Q: What does HSE12s give for cesium hexachloroselenate in Fm-3m?
A: The calculated lowest direct band-gap energy E_dir is 3.659 eV.

Task: estimate the PBEsol result for MgZn4S4Se in Imm2.
Answer: me* 0.17 mₑ

Task: estimate the LDA result for substitutional Br on the N site in ruthenium dinitride in Pnnm (1 out of 16) (remark: doubtful: it includes the strain energy of another functional's geometry).
Answer: substitutional energy 3.05 eV

Task: estimate the BEEF-vdW result for hP12-tungsten diboride in P6_3/mmc.
Answer: electronic DOS in a window of about ±0.4 eV centered on the Fermi energy 0.276 states/eV per atom

Task: estimate the HISS result for a neutral Ni-site vacancy in Pt3Ni in P-6m2 (calculated in a cell of 36 atoms).
Answer: electronic DOS in a window of about ±0.4 eV centered on the Fermi energy 0.522 states/eV per atom, spin polarization around the Fermi energy -12.84 %, total magnetic moment per cell 16.98 μ_B and maximum atom-resolved spin moment 1.459 μ_B

Task: estimate the PBEsol result for Y substituting for Ca in Ca2MgCu4Si3 in C222 (1 in 6).
Answer: substitutional energy -0.86 eV

Task: estimate the PBEsol+D3 result for the (100) surface plane of In4GaAs5 in I-4 (4.7 Å thick film) (remark: doubtful: it includes the strain energy of another functional's geometry).
Answer: specific surface energy 1.01 J/m^2

Task: estimate the r2SCAN result for a neutral Sr-site vacancy in SrPt4Ge2 in P4_2/mnm (calculated in a cell of 28 atoms).
Answer: electronic DOS in a window of about ±0.4 eV centered on the Fermi energy 0.367 states/eV per atom

Task: estimate the TM result for Hf3Zn3N in Fd-3m.
Answer: electronic DOS in a window of about ±0.4 eV centered on the Fermi energy 0.583 states/eV per atom

Q: What does optB88-vdW give for Mg3Lu3Ir2Au in P-62m?
A: The electronic DOS in a window of about ±0.4 eV centered on the Fermi energy is 0.563 states/eV per atom.

Q: What does r2SCAN+D3(BJ)+SOC give for the neutral Cs self-interstitial in Cs4Ag2PBi in Amm2 (32-atom cell, chemical potentials of the pure elements) (remark: doubtful: it includes the strain energy of another functional's geometry)?
A: The E_form is 1.67 eV.

Task: estimate the HSE03 result for a neutral Sb-on-Zn antisite in Ca3Au2Zn2Sb4 in P-3m1 (calculated in a cell of 44 atoms).
Answer: electronic DOS in a window of about ±0.4 eV centered on the Fermi energy 0.127 states/eV per atom

Task: estimate the HSE06 result for a neutral H interstitial in AgBiW2O8 in I-4 (24-atom cell) (remark: doubtful: differences from other cells or methods may come from unequal k-meshes, smearings or other settings).
Answer: maximum atom-resolved spin moment 0.444 μ_B

Task: estimate the PET-MAD-S 1.6 (machine-learned potential) result for Tl4STe in P-1.
Answer: average volume per atom 33.9 A^3/atom

Q: What does LDA give for a neutral Pb-site vacancy (site 2 of 2) in MgPb3S4 in R-3m (32-atom cell, chemical potentials of the pure elements)?
A: The E_form is 2.17 eV.

Task: estimate the PBEsol result for a neutral Ti-on-W antisite in Ti2W in I4/mmm (27-atom cell).
Answer: electronic DOS in a window of about ±0.4 eV centered on the Fermi energy 1.526 states/eV per atom

Q: What does EAM (force field) give for the (11-20) surface of Ni7Cu2 in P-31m (8.5 Å film)?
A: The specific surface energy is 3.23 J/m^2.

Q: What does PBEsol give for Sc3Cu2Al in P4/mmm (remark: without LO-TO splitting)?
A: The highest phonon wavenumber at q = 0 (without LO–TO splitting) is 288 1/cm.

Task: estimate the HSE06 result for the (11-20) surface of BaIrO3 in P63mc (11.4 Å film).
Answer: electronic DOS in a window of about ±0.2 eV centered on the Fermi energy 0.146 states/eV per atom

Task: estimate the r2SCAN result for the (11-20) surface plane of Ni2AuInSb in P3m1 (6.3 Å thick film).
Answer: electronic DOS in a window of about ±0.2 eV centered on the Fermi energy 0.682 states/eV per atom

Task: estimate the LDA result for Co2Te2ClBr in Pmm2 (remark: doubtful).
Answer: electronic DOS in a window of about ±0.2 eV centered on the Fermi energy 0.595 states/eV per atom

Task: estimate the r2SCAN result for the (110) surface of ZrSnS4 in Imma (10.3 Å film).
Answer: specific surface energy 0.39 J/m^2

Task: estimate the PBEsol result for a (10-10)-oriented film of La2PdAl6 (thickness: approx. 10 Å, indexing: ordered cell, substitution: Ga for outermost Al).
Answer: E_vac − EF 3.10 eV

Q: What does HSE06 give for a neutral Si-on-Rh antisite in NbRhSi in Pnma (24-atom cell, from the pure elements) (remark: doubtful: it includes the strain energy of another functional's geometry)?
A: The E_form is 2.33 eV.